Au on Mo's site in free-standing monolayer 2H-MoTe2
functional: HSE06 hybrid DFT
remark: such values missed their lab check
transition level above valence band (0/-1): 0.98 eV
transition level below conduction band (0/-1): 0.59 eV
transition level relative to the vacuum level (0/-1): -4.23 eV

clean TiN(100), reaction AlMe2(OiPr) → AlMe2* + OiPr* (AlMe2(OiPr) = isopropoxodimethylaluminium), 1.16 nm² cell, gas at 10 Pa
functional: transition-state theory on optB88-vdW//r2SCAN+rVV10
remark: r2SCAN+rVV10 missed its lab check on sticking probabilities; with estimated vibrations
log10 of the rate constant of the reaction from the adsorbed state in s⁻¹ (250 °C): -6.7

gas-phase reaction AlH2(NHMe) → AlH2 + NHMe
functional: PBE0-D3(BJ)
remark: not checked against measurements
bond dissociation enthalpy at 298 K: 404.0 kJ/mol
reaction entropy at 298 K and 1 bar: 166 J/(mol K)

hydroxylated α-Al2O3(0001), with 15.3 bridging OH per nm², reaction O-AlEt2* + H2O → O-AlEt(OH)* + C2H6 (co-reactant's ligand exchange; following O-H* + AlEt3 → O-AlEt2* + C2H6; the grafted Al is bonded to one O and one OH of the surface), 1.37 nm² cell
functional: r2SCAN+rVV10
zero-point correction to the activation barrier (from the adsorbed state): -0.11 eV
zero-point correction to the transition-state energy (relative to the separated reactants): -0.02 eV
zero-point correction to the adsorption energy before reaction: 0.09 eV
zero-point correction to the reaction energy (from the separated reactants to the separated products): 0.11 eV